adsorbed CH₃CH₂CH₂ on ε-TaN(101̄1) (N termination) by rev-vdW-DF2 -> shortest C–Ta bond length between adsorbate and surface 2.31 Å, shortest H–Ta bond length between adsorbate and surface 2.01 Å, C–C bond distance in the adsorbate 1.53 Å, d(C–H) in the adsorbate 1.17 Å